Q: What does r2SCAN+rVV10 with HSE06 band edges give for InSb(110) [F-43m] deposited on PbTe(110) [Fm-3m], coincidence cell 2?
A: The valence band offset ΔE_v (positive if lower in PbTe) is 0.396 eV and the conduction band offset ΔE_c (positive if lower in PbTe) is 0.0996 eV.